Calculated properties

Tl2TeBr6 [I4/m] by a fit to the RPA's screening (on r2SCAN's bands) => screening parameter μ 1.16 Å⁻¹
BiInTe3 [P3m1] by a fit to the RPA's screening (on r2SCAN's bands) => screening parameter μ 1.12 Å⁻¹
Ba4HgCdP4 [Cm] by a fit to the RPA's screening (on r2SCAN's bands) => screening parameter μ 1.19 Å⁻¹
Ca$_{2}$C$_{3}$ [C2/m] by a fit to the RPA's screening (on r2SCAN's bands) => screening parameter μ 1.33 Å⁻¹
TlInBr$_{2}$ [Pmmn] by a fit to the RPA's screening (on r2SCAN's bands) => screening parameter μ 1.14 Å⁻¹
Ca$_{3}$PCl$_{3}$ perovskite by a fit to the RPA's screening (on r2SCAN's bands) => screening parameter μ 1.23 Å⁻¹
rock-salt magnesium selenide [Fm$\bar{3}$m] by a fit to the RPA's screening (on r2SCAN's bands) => screening parameter μ 1.23 Å⁻¹
BiSbS$_{2}$Cl$_{2}$ [Pmc2$_{1}$] by a fit to the RPA's screening (on r2SCAN's bands) => screening parameter μ 1.23 Å⁻¹
LiGeCl$_{3}$ [P6$_{3}$] by a fit to the RPA's screening (on r2SCAN's bands) => screening parameter μ 1.21 Å⁻¹
KBr [Pm-3m] by a fit to the RPA's screening (on r2SCAN's bands) => screening parameter μ 1.25 Å⁻¹
La$_{2}$SnS$_{5}$ [Pbam] by a fit to the RPA's screening (on r2SCAN's bands) => screening parameter μ 1.30 Å⁻¹
copper(I) vanadate (Cu$_{3}$VO$_{4}$) [I$\bar{4}$2m] by a fit to the RPA's screening (on r2SCAN's bands) => screening parameter μ 1.37 Å⁻¹